Calculated properties

We ran PBEsol on C substituting for Si at the metastable form of the coincidence interface of Si-terminated NiSi2(111) with O-terminated α-quartz SiO2(0001) (one solute atom per 0.88 nm², matched at 7:4 surface cells, rotated by 19.1°, SiO2 strained by 2.4% and 2.4%) (remark: not checked against measurements; an idealized interface, with no sites tried inside the SiO2; the partner has distorted; the clean interface may be only metastable) and found that its segregation energy from its most stable form, off the lattice sites beside an empty Si site, in bulk NiSi2 (negative if bound) (most stable site) is -2.62 eV.